| compound | space group | theory | nearest neighbours (Ir–Cu) [Å] | nearest neighbours (Ir–Zn) [Å] |
|---|---|---|---|---|
| Ir2CuZn | C2/m | DFT-r2SCAN | 2.62 | 2.62 |